| compound | functional | result |
|---|---|---|
| cubic Nb₃Pt (110)/face-centered cubic Au (111) | r²SCAN+rVV10 | work of separation (WoS) 3.90 J/m^2; minimum distance across the interface d_min 2.64 Å; contact potential difference Φ(Nb₃Pt) − Φ(Au) -1.09 eV |
| cubic K₂O (111)/cubic PoO₂ (111) | r²SCAN+rVV10 | work of separation (WoS) 0.423 J/m^2; minimum distance across the interface d_min 2.77 Å; interfacial dipole energy -2.09 eV |